Calculated properties

Compound & Space group & Theory & ΔH$_{f}$ [eV atom⁻¹] \\
\hline
FeTi$_{2}$Si$_{2}$ & C2/m & PET-OMat-S (machine-learned potential) & -0.72 \\